DFT results

Compound  Symmetry  expt.  Theory  Result
hexagonal lanthana  P-3m1  density 6.51 g/cm³ (approximate), cohesive energy 6.98 eV per atom (atomization enthalpy at 298 K, from measured heats, thermochemical cycle)  r2SCAN  mass per unit volume 6.58 g/cm³; cohesive energy of the solid 6.96 eV per atom
MoNi<sub>6</sub>O<sub>8</sub>  Fm-3m  -  r²SCAN+U  mass per unit volume 6.38 g/cm³; energy relative to competing phases 110 meV per atom
vanadium monohydride (VH)  Cccm  VH (phase not stated): density 5.4 g/cm³  r2SCAN  mass per unit volume 5.18 g/cm³; cohesive energy of the solid 3.78 eV per atom; DOS at the Fermi level 0.086 per eV per atom
Ni<sub>3</sub>Ti<sub>2</sub>As<sub>4</sub>  Pm  -  r²SCAN+rVV10  mass per unit volume 7.29 g/cm³; energy relative to competing phases 23 meV per atom; cohesive energy of the solid 4.75 eV per atom; DOS at the Fermi level 0.53 per eV per atom
HfNi<sub>2</sub>O<sub>5</sub>  R-3m  -  r²SCAN+U  mass per unit volume 6.59 g/cm³; energy relative to competing phases 347 meV per atom
WIrAg<sub>2</sub>O<sub>6</sub>  P-1  -  r2SCAN  mass per unit volume 7.88 g/cm³; energy relative to competing phases 74 meV per atom; cohesive energy of the solid 4.99 eV per atom; DOS at the Fermi level 0.15 per eV per atom
Ag<sub>2</sub>Ca<sub>2</sub>SiO<sub>5</sub>  Ama2  -  r2SCAN  mass per unit volume 4.38 g/cm³; energy relative to competing phases 34 meV per atom; cohesive energy of the solid 5.22 eV per atom
Ag3PtSbTe4  P21  -  r²SCAN+rVV10  mass per unit volume 8.57 g/cm³; energy relative to competing phases 40 meV per atom; cohesive energy of the solid 3.33 eV per atom; DOS at the Fermi level 0.26 per eV per atom
ordered Ga<sub>0.5</sub>Al<sub>0.5</sub>P  P-4m2  -  r2SCAN  mass per unit volume 3.23 g/cm³; energy relative to competing phases 4 meV per atom; cohesive energy of the solid 3.93 eV per atom
SnCoNiCuS<sub>4</sub>  P2<sub>1</sub>/c  -  r²SCAN+rVV10  mass per unit volume 4.69 g/cm³; energy relative to competing phases 98 meV per atom; cohesive energy of the solid 4.13 eV per atom; DOS at the Fermi level 0.05 per eV per atom
Sc3PdH4  P4/mmm  -  r2SCAN  mass per unit volume 4.55 g/cm³; energy relative to competing phases 14 meV per atom; cohesive energy of the solid 3.97 eV per atom; DOS at the Fermi level 0.34 per eV per atom
AlV<sub>3</sub>C<sub>2</sub>  P6<sub>3</sub>/mmc  -  r2SCAN  mass per unit volume 5.18 g/cm³; energy relative to competing phases 5 meV per atom; cohesive energy of the solid 6.07 eV per atom; DOS at the Fermi level 0.49 per eV per atom